Calculated properties

rutile tin(IV) oxide, +1.6% strain along the [110] axis, no transverse cell relaxation by hybrid DFT (HSE06) => theoretical E$_g$^dir 2.764 eV, strain energy 3.883 meV per atom, stress along the uniaxial loading direction (positive for tension) 6.325 GPa [experiment: unstrained SnO2 (rutile, P42/mnm): band gap 3.5 eV]
ordered Mg$_{0.8}$Zn$_{0.2}$O (Immm) by hybrid DFT (HSE06) => theoretical E$_g$^dir 5.464 eV